{"formula": "bilayer of GaSe-type GaInS2 (S-In-Ga-S from the bottom) on HfSe2 in AbC AccA stacking", "case": "sites lettered from the bottom, anions in capitals, strained to a common lattice", "xc": "LDA", "remark": "not checked against measurements", "interlayer spacing between the facing atomic planes [Å]": 2.884, "electrostatic potential step (vacuum above minus below) [mV]": 370.7, "interlayer shear mode of rigid layers [cm-1]": 15.5, "interlayer breathing mode of rigid layers [cm-1]": 30.8}
{"formula": "amorphous SiO₂ with 4.1 OH groups/nm²", "case": "C atom (in a molecule with no bond to the surface; bonded to 2 H, N and C; one of 4 alike) of intact adsorbed SiH2(NEt2)2, coverage 0.69 per nm²", "xc": "r²SCAN ΔSCF on r²SCAN+rVV10 geometries", "remark": "not checked against measurements; one small patch, and a learned potential made the glass; the surface is metastable, as it has a lower form", "core-level C 1s binding-energy shift (relative to C bonded to 2 H, N and C in gaseous SiH2(NEt2)2) [eV]": -0.15}